{"compound": "amorphous InGaZnO4 (6.9 OH/nm²)", "system": "etch step *Ga + *OH + HF(g) + NH3(g) → *Ga-F + H2O(g) + NH3(g) (HF turning OH into H2O, with NH3 as the proton's relay, with its F going to Ga), in-plane supercell area: 1.16 nm2", "method": "r2SCAN+rVV10", "remark": "one patch of a glass that a learned potential made; the saddle covers only a later part of the step; the surface is metastable, as it has a lower form", "ZPVE correction to the energy barrier measured from the first point of the pathway [eV]": -0.10, "ΔZPE‡ (separated reactants → TS) [eV]": 0.16}
{"compound": "amorphous SiO2 with 4.1 OH per nm²", "system": "reaction [C2H3O2]* + AlMe2(OiPr) → Me* + [C2H3O2]AlMe(OiPr) (AlMe2(OiPr) = isopropoxodimethylaluminium) at a full inhibitor layer of acetic acid (bound by AcOH + OH* → C2H3O2* + H2O; 3.4 per nm²), 1.45 nm² cell, gas at 10 Pa", "method": "transition-state theory on HSE06-D3(BJ)//r2SCAN+rVV10", "remark": "not checked against measurements; an unconfirmed saddle; one patch of a glass that a learned potential made; the slab has a lower form; with estimated vibrations", "base-10 logarithm of the per-site net rate in s⁻¹ at 150 °C, assuming no competing reactions": -8.4, "base-10 logarithm of the per-site net rate in s⁻¹ at 250 °C, assuming no competing reactions": -7.2, "base-10 logarithm of the per-site net rate in s⁻¹ at 350 °C, assuming no competing reactions": -6.6}